Computed values

r2SCAN+rVV10 run on clean rutile GeO2(110) surface, etch step PF3(g) → F (on 1 Ge) + PF2 (on 1 O) (PF3 breaking its P-F bond), A_cell = 1.07 nm² (remark: sensitive to the slab's thickness; so low a frequency is only rough) finished: lower bound on the transition state's imaginary frequency = 149 cm-1